Computed values

CuFe2Rh3S8 in R3m, #160 | DFT (r2SCAN) | Cu-projected ⟨ωph⟩ 144 cm-1 | Fe-projected ⟨ωph⟩ 184 cm-1 | Rh-projected ⟨ωph⟩ 185 cm-1 | S-projected ⟨ωph⟩ 287 cm-1
Ag2SnGeS4 in Pmn2_1, #31 | DFT (r2SCAN) | Ag-projected ⟨ωph⟩ 65 cm-1 | Sn-projected ⟨ωph⟩ 88 cm-1 | Ge-projected ⟨ωph⟩ 203 cm-1 | S-projected ⟨ωph⟩ 231 cm-1
Y3(SeO3)4F in P6_3, #173 | DFT (r2SCAN) | Y-projected ⟨ωph⟩ 182 cm-1 | Se-projected ⟨ωph⟩ 263 cm-1 | O-projected ⟨ωph⟩ 425 cm-1 | F-projected ⟨ωph⟩ 294 cm-1
PbICl (lead chloride iodide) in Pnma, #62 | r2SCAN+rVV10 | Pb-projected ⟨ωph⟩ 47 cm-1 | I-projected ⟨ωph⟩ 72 cm-1 | Cl-projected ⟨ωph⟩ 155 cm-1
RbCuO2 in Cmcm, #63 | DFT (r2SCAN) | Rb-projected ⟨ωph⟩ 85 cm-1 | Cu-projected ⟨ωph⟩ 282 cm-1 | O-projected ⟨ωph⟩ 425 cm-1
MnScIrO6 in P-31c, #163 | r2SCAN+U | mean vibrational frequency 367 cm-1 | TD derived from the average phonon frequency 705 K | largest phonon band gap 29 cm-1 | phonon zero-point energy EZP 68.3 meV atom⁻¹ | cV(298 K) 0.439 J/g·K
MgGa2I8 in C2/m, #12 | r2SCAN+rVV10 | Mg-projected ⟨ωph⟩ 187 cm-1 | Ga-projected ⟨ωph⟩ 170 cm-1 | I-projected ⟨ωph⟩ 77 cm-1
Ti2NbC in C2/m | DFT (r2SCAN) | Ti-projected ⟨ωph⟩ 269 cm-1 | Nb-projected ⟨ωph⟩ 130 cm-1 | C-projected ⟨ωph⟩ 597 cm-1
MnPtSbO6 in C2/c, #15 | r2SCAN+U | mean vibrational frequency 393 cm-1 | TD derived from the average phonon frequency 753 K | largest phonon band gap 79 cm-1 | phonon zero-point energy EZP 73.0 meV atom⁻¹ | cV(298 K) 0.350 J/g·K
Ag2SiF6 (silver hexafluorosilicate) in C2/m, #12 | DFT (r2SCAN) | Ag-projected ⟨ωph⟩ 76 cm-1 | Si-projected ⟨ωph⟩ 549 cm-1 | F-projected ⟨ωph⟩ 340 cm-1
Ag2Al2TeS3 in C2, #5 | DFT (r2SCAN) | Ag-projected ⟨ωph⟩ 67 cm-1 | Al-projected ⟨ωph⟩ 314 cm-1 | Te-projected ⟨ωph⟩ 115 cm-1 | S-projected ⟨ωph⟩ 253 cm-1
K4MnMo4O15 in P-3 | r2SCAN+U | K-projected ⟨ωph⟩ 125 cm-1 | Mn-projected ⟨ωph⟩ 187 cm-1 | Mo-projected ⟨ωph⟩ 286 cm-1 | O-projected ⟨ωph⟩ 427 cm-1
Zn2Ge3O8 in C2/m, #12 | DFT (r2SCAN) | Zn-projected ⟨ωph⟩ 179 cm-1 | Ge-projected ⟨ωph⟩ 285 cm-1 | O-projected ⟨ωph⟩ 502 cm-1
CrW2Te2Se4 in Pc | r2SCAN+rVV10 | Cr-projected ⟨ωph⟩ 211 cm-1 | W-projected ⟨ωph⟩ 161 cm-1 | Te-projected ⟨ωph⟩ 112 cm-1 | Se-projected ⟨ωph⟩ 196 cm-1
GeV4Te4S4 in F-43m, #216 | DFT (r2SCAN) | Ge-projected ⟨ωph⟩ 190 cm-1 | V-projected ⟨ωph⟩ 214 cm-1 | Te-projected ⟨ωph⟩ 113 cm-1 | S-projected ⟨ωph⟩ 252 cm-1
Sr3CaRhO6 in R-3c | DFT (r2SCAN) | mean vibrational frequency 288 cm-1 | TD derived from the average phonon frequency 552 K | largest phonon band gap 21 cm-1 | phonon zero-point energy EZP 53.5 meV atom⁻¹ | cV(298 K) 0.456 J/g·K